r2SCAN predicts that an O atom (bonded to 2 In and 1 Zn; to 3 In and 1 Zn without the defect; 2.26 Å from the defect) at an O vacancy (charge 0; the missing O was bonded to 3 In and 1 Ga; nearest metals In at 2.2 Å, Ga at 2.2 Å, In at 2.4 Å, In at 2.8 Å and In at 3.0 Å) in a-InGaZnO$_4$ (low density, 5.53 g/cc) (remark: such values missed their lab check; a learned potential made the glass; the sign means little, as η is near 1) has a NQCC C_Q for ¹⁷O of 4.42 MHz and an asymmetry parameter of the nuclear quadrupole interaction of 0.94.